Calculated properties

HSE06 ΔSCF on r2SCAN+rVV10 geometries predicts that a surface O atom (bonded to 3 La, and to Al of the adsorbate; 0.3 Å below the adsorbate-free surface's top heavy atom) beside the adsorbed product of the step O-H* + AlMe3 → O-AlMe2* + CH4 on hydroxylated h-La2O3(0001) with 10.0 OH nm⁻² (at a coverage of 0.83/nm²) (remark: its lab check passed, but had no case like this; one of several forms of this termination; the surface is metastable, as it has a lower form; the substrate's O line converged slowly; the product may have lower forms; a little less sure, as it converged slowly) has an O 1s BE shift from the substrate signal of 0.50 eV.